Calculated properties

Formula	Space group	Case	Functional	Remark	Result
ditantalum silicide (Ta2Si)	I4/mcm	free-standing 1.17 nm thick (101) film, 18 atomic layers, both faces Ta-terminated and cut 0.34 Å above the next Si layer, 300 K, current along [010]	PBEsol on rescaled r2SCAN geometries	not checked against measurements	ballistic conductance per unit width 4.81 G₀/nm; conductance per unit cross-section in the ballistic limit 0.319 ×10¹⁵ S/m²; Sharvin conductance per unit area relative to the bulk value 0.807; σ/σ_bulk in the constant relaxation time approximation with τ = τ_bulk 0.394
zirconium trialuminide (Al3Zr)	I4/mmm	free-standing 0.42 nm thick (110) film, D023 structure, 3 atomic layers, both faces Al-terminated, 300 K, current along [1-1-1]	PBEsol on rescaled r2SCAN geometries	not checked against measurements; partly reconstructed from the ideal cut; very sensitive to the Fermi level	ballistic electrical conductance per unit width with a rigid -0.2 eV shift of the Fermi level 2.63 G₀/nm; ballistic electrical conductance per unit width with a rigid -0.1 eV shift of the Fermi level 2.28 G₀/nm; ballistic electrical conductance per unit width with a rigid +0.1 eV shift of the Fermi level 1.69 G₀/nm; ballistic electrical conductance per unit width with a rigid +0.2 eV shift of the Fermi level 1.64 G₀/nm
CoSi	P213	free-standing 0.76 nm thick (111) film, 12 atomic layers, unlike faces with the top one Co-terminated and cut 0.71 Å above the next Si layer, with 3 H atoms/nm² adsorbed in an ordered layer on the top face, 300 K, current along [10-1]	DFT-r2SCAN	not checked against measurements; magnetic here, unlike the bulk, perhaps spuriously; functionals differ widely on its moments; very sensitive to the Fermi level	ballistic conductance per unit width 0.625 G₀/nm; conductance per unit cross-section in the ballistic limit 0.0638 ×10¹⁵ S/m²; Sharvin conductance per unit area relative to the bulk value 0.968; σ/σ_bulk in the constant relaxation time approximation with τ = τ_bulk 1.05; relative contribution of the majority spin channel to the total ballistic conductance 99 %; ballistic conductance ratio G/G_clean (same crystallographic direction) 0.348
nickel (Ni)	Fm-3m	free-standing 1.4 nm thick (111) film, 7 atomic layers, 300 K, current along [1-21]	DFT-PBEsol	not checked against measurements	ballistic conductance per unit width 27.9 G₀/nm; conductance per unit cross-section in the ballistic limit 1.54 ×10¹⁵ S/m²; Sharvin conductance per unit area relative to the bulk value 0.815; σ/σ_bulk in the constant relaxation time approximation with τ = τ_bulk 0.825; relative contribution of the majority spin channel to the total ballistic conductance 32 %